Calculated properties

Q: What does scalar-relativistic r²SCAN give for an isolated pair of neutral Br and Rh atoms (lowest electronic state found)?
A: The highest occupied orbital energy (1.5 Å apart) is -5.46 eV, the highest occupied orbital energy (1.6 Å apart) is -5.40 eV, the highest occupied orbital energy (1.8 Å apart) is -5.26 eV, the highest occupied orbital energy (2 Å apart) is -5.13 eV and the highest occupied orbital energy (2.2 Å apart) is -5.40 eV.

Q: What does scalar-relativistic r²SCAN give for an isolated pair of neutral Te and Ta atoms (lowest electronic state found)?
A: The highest occupied orbital energy (0.4 Å apart) is -5.21 eV, the highest occupied orbital energy (0.45 Å apart) is -3.64 eV, the highest occupied orbital energy (0.5 Å apart) is -4.45 eV, the highest occupied orbital energy (0.6 Å apart) is -5.06 eV, the highest occupied orbital energy (0.7 Å apart) is -4.65 eV and the highest occupied orbital energy (0.8 Å apart) is -4.43 eV.

Task: estimate the scalar-relativistic r²SCAN result for a two-atom system of uncharged Nb and Pd in free space (lowest-energy electronic state found).
Answer: highest occupied orbital energy (0.7 Å apart) -4.14 eV, highest occupied orbital energy (0.8 Å apart) -3.45 eV, highest occupied orbital energy (0.9 Å apart) -3.71 eV, highest occupied orbital energy (1 Å apart) -4.09 eV, highest occupied orbital energy (1.1 Å apart) -3.69 eV and highest occupied orbital energy (1.2 Å apart) -3.55 eV

Task: estimate the scalar-relativistic r²SCAN result for a two-atom system of uncharged I and Tl in free space (lowest-energy electronic state found).
Answer: highest occupied orbital energy (0.4 Å apart) -4.69 eV, highest occupied orbital energy (0.45 Å apart) -4.40 eV, highest occupied orbital energy (0.5 Å apart) -4.07 eV, highest occupied orbital energy (0.6 Å apart) -4.04 eV, highest occupied orbital energy (0.7 Å apart) -2.23 eV and highest occupied orbital energy (0.8 Å apart) -2.66 eV

Q: What does scalar-relativistic r²SCAN give for a two-atom system of uncharged Fe and Cu in free space (lowest-energy electronic state found)?
A: The highest occupied orbital energy (1.2 Å apart) is -3.99 eV, the highest occupied orbital energy (1.3 Å apart) is -3.85 eV, the highest occupied orbital energy (1.4 Å apart) is -3.94 eV, the highest occupied orbital energy (1.5 Å apart) is -4.00 eV, the highest occupied orbital energy (1.6 Å apart) is -4.05 eV and the highest occupied orbital energy (1.8 Å apart) is -4.16 eV.

Q: What does scalar-relativistic r²SCAN give for a two-atom system of uncharged Ti and Ru in free space (lowest-energy electronic state found)?
A: The highest occupied orbital energy (0.25 Å apart) is -7.36 eV, the highest occupied orbital energy (0.3 Å apart) is -5.90 eV, the highest occupied orbital energy (0.35 Å apart) is -5.88 eV, the highest occupied orbital energy (0.4 Å apart) is -4.92 eV, the highest occupied orbital energy (0.45 Å apart) is -4.06 eV and the highest occupied orbital energy (0.5 Å apart) is -2.03 eV.

Task: estimate the scalar-relativistic r²SCAN result for a two-atom system of uncharged O and Na in free space (lowest-energy electronic state found).
Answer: highest occupied orbital energy (0.07 Å apart) -2.05 eV, highest occupied orbital energy (0.1 Å apart) -2.05 eV, highest occupied orbital energy (0.125 Å apart) -1.65 eV, highest occupied orbital energy (0.15 Å apart) -3.14 eV, highest occupied orbital energy (0.2 Å apart) -8.27 eV and highest occupied orbital energy (0.25 Å apart) -7.24 eV

Task: estimate the scalar-relativistic r²SCAN result for an isolated pair of neutral Ni atoms (lowest electronic state found).
Answer: highest occupied orbital energy (0.25 Å apart) -3.55 eV, highest occupied orbital energy (0.3 Å apart) -4.47 eV, highest occupied orbital energy (0.35 Å apart) -5.80 eV, highest occupied orbital energy (0.4 Å apart) -6.09 eV, highest occupied orbital energy (0.45 Å apart) -5.52 eV and highest occupied orbital energy (0.5 Å apart) -5.41 eV

Q: What does scalar-relativistic r²SCAN give for a two-atom system of uncharged N and Cu in free space (lowest-energy electronic state found)?
A: The highest occupied orbital energy (1.5 Å apart) is -5.94 eV.

Task: estimate the scalar-relativistic r²SCAN result for a two-atom system of uncharged Al and Ca in free space (lowest-energy electronic state found).
Answer: highest occupied orbital energy (0.45 Å apart) -5.94 eV, highest occupied orbital energy (0.5 Å apart) -5.75 eV, highest occupied orbital energy (0.6 Å apart) -4.71 eV, highest occupied orbital energy (0.7 Å apart) -3.47 eV, highest occupied orbital energy (0.8 Å apart) -2.54 eV and highest occupied orbital energy (0.9 Å apart) -3.08 eV

Q: What does scalar-relativistic r²SCAN give for a two-atom system of uncharged H and K in free space (lowest-energy electronic state found)?
A: The highest occupied orbital energy (0.6 Å apart) is -2.91 eV, the highest occupied orbital energy (0.7 Å apart) is -2.92 eV, the highest occupied orbital energy (0.8 Å apart) is -2.86 eV, the highest occupied orbital energy (0.9 Å apart) is -2.84 eV, the highest occupied orbital energy (1 Å apart) is -2.83 eV and the highest occupied orbital energy (1.1 Å apart) is -2.93 eV.

Task: estimate the scalar-relativistic r²SCAN result for a two-atom system of uncharged Tc and Ba in free space (lowest-energy electronic state found).
Answer: highest occupied orbital energy (0.8 Å apart) -2.36 eV, highest occupied orbital energy (0.9 Å apart) -2.29 eV, highest occupied orbital energy (1 Å apart) -3.14 eV, highest occupied orbital energy (1.1 Å apart) -4.13 eV, highest occupied orbital energy (1.2 Å apart) -5.40 eV and highest occupied orbital energy (1.3 Å apart) -4.80 eV

Task: estimate the scalar-relativistic r²SCAN result for an isolated pair of neutral H and Cs atoms (lowest electronic state found).
Answer: highest occupied orbital energy (0.05 Å apart) -3.12 eV, highest occupied orbital energy (0.07 Å apart) -3.09 eV, highest occupied orbital energy (0.1 Å apart) -3.08 eV, highest occupied orbital energy (0.125 Å apart) -3.09 eV, highest occupied orbital energy (0.15 Å apart) -3.06 eV and highest occupied orbital energy (0.2 Å apart) -2.15 eV

Task: estimate the scalar-relativistic r²SCAN result for a two-atom system of uncharged P and Co in free space (lowest-energy electronic state found).
Answer: highest occupied orbital energy (1.8 Å apart) -5.12 eV and highest occupied orbital energy (2 Å apart) -5.19 eV

Task: estimate the scalar-relativistic r²SCAN result for a two-atom system of uncharged Br and In in free space (lowest-energy electronic state found).
Answer: highest occupied orbital energy (1.3 Å apart) -4.03 eV, highest occupied orbital energy (1.4 Å apart) -4.23 eV, highest occupied orbital energy (1.5 Å apart) -4.43 eV, highest occupied orbital energy (1.6 Å apart) -4.63 eV, highest occupied orbital energy (1.8 Å apart) -5.06 eV and highest occupied orbital energy (2 Å apart) -5.50 eV

Task: estimate the scalar-relativistic r²SCAN result for a two-atom system of uncharged Cr and Mo in free space (lowest-energy electronic state found).
Answer: highest occupied orbital energy (0.25 Å apart) -6.24 eV, highest occupied orbital energy (0.3 Å apart) -5.52 eV, highest occupied orbital energy (0.35 Å apart) -5.08 eV, highest occupied orbital energy (0.4 Å apart) -5.77 eV, highest occupied orbital energy (0.45 Å apart) -4.57 eV and highest occupied orbital energy (0.5 Å apart) -3.19 eV

Task: estimate the scalar-relativistic r²SCAN result for a two-atom system of uncharged Be and Se in free space (lowest-energy electronic state found).
Answer: highest occupied orbital energy (0.8 Å apart) -6.06 eV, highest occupied orbital energy (0.9 Å apart) -6.06 eV, highest occupied orbital energy (1 Å apart) -6.14 eV, highest occupied orbital energy (1.1 Å apart) -6.30 eV, highest occupied orbital energy (1.2 Å apart) -6.55 eV and highest occupied orbital energy (1.3 Å apart) -6.84 eV

Task: estimate the scalar-relativistic r²SCAN result for a two-atom system of uncharged N and Na in free space (lowest-energy electronic state found).
Answer: highest occupied orbital energy (0.07 Å apart) -9.80 eV, highest occupied orbital energy (0.1 Å apart) -9.45 eV, highest occupied orbital energy (0.125 Å apart) -9.32 eV, highest occupied orbital energy (0.15 Å apart) -9.24 eV, highest occupied orbital energy (0.2 Å apart) -9.07 eV and highest occupied orbital energy (0.25 Å apart) -5.89 eV

Task: estimate the scalar-relativistic r²SCAN result for an isolated pair of neutral Cr and Tc atoms (lowest electronic state found).
Answer: highest occupied orbital energy (0.25 Å apart) -4.43 eV, highest occupied orbital energy (0.3 Å apart) -6.36 eV, highest occupied orbital energy (0.35 Å apart) -6.51 eV, highest occupied orbital energy (0.4 Å apart) -5.47 eV, highest occupied orbital energy (0.45 Å apart) -3.98 eV and highest occupied orbital energy (0.5 Å apart) -3.24 eV

Task: estimate the scalar-relativistic r²SCAN result for an isolated pair of neutral Ca and Ta atoms (lowest electronic state found).
Answer: highest occupied orbital energy (2.2 Å apart) -3.16 eV and highest occupied orbital energy (2.4 Å apart) -2.96 eV

Task: estimate the scalar-relativistic r²SCAN result for a two-atom system of uncharged H and Rh in free space (lowest-energy electronic state found).
Answer: highest occupied orbital energy (0.25 Å apart) -3.38 eV, highest occupied orbital energy (0.3 Å apart) -4.81 eV, highest occupied orbital energy (0.35 Å apart) -4.82 eV, highest occupied orbital energy (0.4 Å apart) -4.84 eV, highest occupied orbital energy (0.45 Å apart) -4.86 eV and highest occupied orbital energy (0.5 Å apart) -4.89 eV

Q: What does scalar-relativistic r²SCAN give for a two-atom system of uncharged S and Lu in free space (lowest-energy electronic state found)?
A: The highest occupied orbital energy (1.2 Å apart) is -3.81 eV, the highest occupied orbital energy (1.3 Å apart) is -4.10 eV, the highest occupied orbital energy (1.4 Å apart) is -4.03 eV, the highest occupied orbital energy (1.5 Å apart) is -4.17 eV, the highest occupied orbital energy (1.6 Å apart) is -4.05 eV and the highest occupied orbital energy (1.8 Å apart) is -4.15 eV.

Task: estimate the scalar-relativistic r²SCAN result for a two-atom system of uncharged Rb and Pd in free space (lowest-energy electronic state found).
Answer: highest occupied orbital energy (0.7 Å apart) -2.21 eV, highest occupied orbital energy (0.8 Å apart) -2.35 eV, highest occupied orbital energy (0.9 Å apart) -2.62 eV, highest occupied orbital energy (1 Å apart) -2.82 eV, highest occupied orbital energy (1.1 Å apart) -2.97 eV and highest occupied orbital energy (1.2 Å apart) -3.03 eV

Task: estimate the scalar-relativistic r²SCAN result for a two-atom system of uncharged N and Si in free space (lowest-energy electronic state found).
Answer: highest occupied orbital energy (0.9 Å apart) -4.64 eV, highest occupied orbital energy (1 Å apart) -6.22 eV, highest occupied orbital energy (1.1 Å apart) -6.94 eV, highest occupied orbital energy (1.2 Å apart) -7.37 eV, highest occupied orbital energy (1.3 Å apart) -7.66 eV and highest occupied orbital energy (1.4 Å apart) -7.62 eV

Task: estimate the scalar-relativistic r²SCAN result for an isolated pair of neutral He and Rh atoms (lowest electronic state found).
Answer: highest occupied orbital energy (0.3 Å apart) -4.93 eV, highest occupied orbital energy (0.35 Å apart) -5.02 eV, highest occupied orbital energy (0.4 Å apart) -4.81 eV, highest occupied orbital energy (0.45 Å apart) -4.61 eV, highest occupied orbital energy (0.5 Å apart) -4.47 eV and highest occupied orbital energy (0.6 Å apart) -4.29 eV

Task: estimate the scalar-relativistic r²SCAN result for a two-atom system of uncharged W and Pb in free space (lowest-energy electronic state found).
Answer: highest occupied orbital energy (1 Å apart) -4.93 eV, highest occupied orbital energy (1.1 Å apart) -4.80 eV, highest occupied orbital energy (1.2 Å apart) -5.52 eV, highest occupied orbital energy (1.3 Å apart) -5.21 eV, highest occupied orbital energy (1.4 Å apart) -4.30 eV and highest occupied orbital energy (1.5 Å apart) -4.56 eV

Q: What does scalar-relativistic r²SCAN give for an isolated pair of neutral O and Cu atoms (lowest electronic state found)?
A: The highest occupied orbital energy (0.4 Å apart) is -6.42 eV, the highest occupied orbital energy (0.45 Å apart) is -6.45 eV, the highest occupied orbital energy (0.5 Å apart) is -6.53 eV, the highest occupied orbital energy (0.6 Å apart) is -6.34 eV, the highest occupied orbital energy (0.7 Å apart) is -5.91 eV and the highest occupied orbital energy (0.8 Å apart) is -5.75 eV.

Task: estimate the scalar-relativistic r²SCAN result for a two-atom system of uncharged P and Ga in free space (lowest-energy electronic state found).
Answer: highest occupied orbital energy (1.8 Å apart) -5.70 eV and highest occupied orbital energy (2 Å apart) -5.50 eV

Task: estimate the scalar-relativistic r²SCAN result for a two-atom system of uncharged Pd and Re in free space (lowest-energy electronic state found).
Answer: highest occupied orbital energy (0.4 Å apart) -4.37 eV, highest occupied orbital energy (0.45 Å apart) -4.00 eV, highest occupied orbital energy (0.5 Å apart) -3.69 eV, highest occupied orbital energy (0.6 Å apart) -4.68 eV, highest occupied orbital energy (0.7 Å apart) -4.09 eV and highest occupied orbital energy (0.8 Å apart) -4.01 eV

Q: What does scalar-relativistic r²SCAN give for a two-atom system of uncharged Si and Re in free space (lowest-energy electronic state found)?
A: The highest occupied orbital energy (1.2 Å apart) is -4.11 eV, the highest occupied orbital energy (1.3 Å apart) is -4.31 eV, the highest occupied orbital energy (1.4 Å apart) is -4.23 eV, the highest occupied orbital energy (1.5 Å apart) is -4.18 eV, the highest occupied orbital energy (1.6 Å apart) is -4.59 eV and the highest occupied orbital energy (1.8 Å apart) is -5.06 eV.

Task: estimate the scalar-relativistic r²SCAN result for a two-atom system of uncharged Br and Zr in free space (lowest-energy electronic state found).
Answer: highest occupied orbital energy (0.3 Å apart) -3.85 eV, highest occupied orbital energy (0.35 Å apart) -4.65 eV, highest occupied orbital energy (0.4 Å apart) -4.52 eV, highest occupied orbital energy (0.45 Å apart) -4.45 eV, highest occupied orbital energy (0.5 Å apart) -3.14 eV and highest occupied orbital energy (0.6 Å apart) -3.12 eV

Task: estimate the scalar-relativistic r²SCAN result for a two-atom system of uncharged Cr and Bi in free space (lowest-energy electronic state found).
Answer: highest occupied orbital energy (0.7 Å apart) -4.00 eV, highest occupied orbital energy (0.8 Å apart) -3.98 eV, highest occupied orbital energy (0.9 Å apart) -3.84 eV, highest occupied orbital energy (1 Å apart) -5.01 eV, highest occupied orbital energy (1.1 Å apart) -4.55 eV and highest occupied orbital energy (1.2 Å apart) -4.72 eV